First-principles data

When B₂Ti₂O₇/GaN is calculated with r2SCAN with hybrid band edges (remark: a learned potential made the glass), the hole tunneling barrier is 1.607 eV.
When tetragonal Zr₉S₂(001) on a NaCl-type NaI(100) substrate is calculated with r2SCAN+rVV10 with HSE06 band edges (remark: this method failed a lab check: a barrier's change between two metals on one substrate), the Schottky barrier to the conduction band is 1.05 eV and the Schottky barrier to the valence band is 3.42 eV.
We ran r2SCAN+rVV10 on cubic ScNiSb(110) with a cubic ScNiBi(110) overlayer and found that its work of separation is 3.24 J/m^2, its closest atomic contact across the interface is 2.59 Å and its interface dipole potential step ΔV is 0.00 eV.
We ran r2SCAN with HSE06 band edges on YCu₅ in contact with In₂AsP(001) (remark: this method failed its lab check) and found that its Schottky barrier to the conduction band is -0.07 eV and its Schottky barrier to the valence band is 0.82 eV.